Simulation summary

AgPtTi in I4mm, #107
functional: HISS
lowest optical phonon at the zone centre (negative if imaginary): 132.9 cm⁻¹

Al2Pd in Fm-3m, #225, applied [110]–[001] shear of +2.25%
functional: PET-MAD-S 1.6 (machine-learned potential)
lowest optical phonon at the zone centre (negative if imaginary): 229.9 cm⁻¹

Al3GaAs3Sb in Cm, #8, (100) in-plane biaxial strain of -1.5%, no out-of-plane cell relaxation
functional: SevenNet-l3i5 (machine-learned potential)
lowest optical phonon at the zone centre (negative if imaginary): 57.58 cm⁻¹

CaRaBaSO6 in F-43m, #216
functional: DFT (r2SCAN)
lowest optical phonon at the zone centre (negative if imaginary): 118.1 cm⁻¹
mean electronic relative permittivity: 3.901
long-wavelength refractive index (mean over directions): 1.975
birefringence (extraordinary less ordinary index): 0.000

PtCuPd4Fe2 in Cmmm, #65, P = 8 GPa
functional: DFT (PBEsol)
lowest optical phonon at the zone centre (negative if imaginary): 61.65 cm⁻¹

CoFeTaSi in F-43m, #216
functional: hybrid DFT (HSE06)
lowest optical phonon at the zone centre (negative if imaginary): 203.0 cm⁻¹

PdPtRhSc in Pmmm, #47
functional: DFT (PBEsol)
lowest optical phonon at the zone centre (negative if imaginary): 129.5 cm⁻¹
electron-phonon coupling constant λ: 0.370
electrons' mean free path at 300 K: 5.566 nm

Ge5SiN8 in F-43m, +1.5% biaxial strain in the (111) plane
functional: DFT (PBEsol)
lowest optical phonon at the zone centre (negative if imaginary): 138.8 cm⁻¹
mean lattice thermal conductivity at 300 K: 33.61 W/(m K)
lattice thermal conductivity across the c axis at 300 K: 32.97 W/(m K)
lattice thermal conductivity along the c axis at 300 K: 34.88 W/(m K)
mean lattice thermal conductivity at 300 K with a single isotope of each element: 35.21 W/(m K)

GeSb2Te4 in R3m, #160, (0001)-plane biaxial strain: +2%
functional: rVV10
lowest optical phonon at the zone centre (negative if imaginary): 31.07 cm⁻¹

IrRu5CrTi in Amm2, #38, P = 8 GPa
functional: DFT (PBEsol)
lowest optical phonon at the zone centre (negative if imaginary): 114.5 cm⁻¹

Rb2CaMgF6 in Fm-3m
functional: r2SCAN+D3(BJ)
lowest optical phonon at the zone centre (negative if imaginary): 85.95 cm⁻¹
mean electronic relative permittivity: 2.130
long-wavelength refractive index (mean over directions): 1.460
birefringence (extraordinary less ordinary index): 0.000

Al4CdSb4S in R3m, #160
functional: hybrid DFT (HSE06)
lowest optical phonon at the zone centre (negative if imaginary): 35.19 cm⁻¹